Computed values

Formula; Space group; System; Theory; Calculated band gap [eV]
Al2GaAs2Sb; I-4m2, #119; +2.25% [100] uniaxial strain; GW (G₀W₀@PBEsol); 1.49
Ca2Zn2SiGa; P-6m2; -; HSE06; 0.00
Zr6CO2; P-31m; -; HSE06; 0.00
SnZnAu2Se3S; Cm, #8; -; evGW0@r²SCAN; 0.51